Calculated properties

CrAs₂ [Pnn2] (at a pressure of 5 GPa) was studied in N12, where its magnetic moment equals 0.00 μB/atom.